{"formula": "α-cristobalite SiO2(101) with 4.9 single silanols per nm²", "case": "band of the Mo-N stretch of N bonded to C and Mo (mixed with the rock of CH3 bonded to C; C-N stretch of N bonded to C and Mo; one mode per cell) at the reacting site after the step O-H* + Mo(NtBu)2(NMe2)2 → O-Mo(NtBu)2(NMe2)* + HNMe2, 1.6 nm² cell", "xc": "PBEsol", "remark": "not checked against measurements; the product may have lower forms", "IR intensity per cell with the field normal to the surface [km/mol]": 16}
{"formula": "Si(100)-2×1 saturated with one NH2 and one H per dimer (NH2 groups aligned on one side of the row)", "case": "band of the antisymmetric N-H stretch of NH2 bonded to Si (2 modes per cell) at the reacting site after the step N-H* + HfCl4 → N-HfCl3* + HCl, 1.2 nm² cell", "xc": "r2SCAN+rVV10", "remark": "not checked against measurements; this method's intensities are noisy on Si and Ge, and weak ones by twofold or more; the product may have lower forms", "IR intensity per cell with the field normal to the surface [km/mol]": 2.4}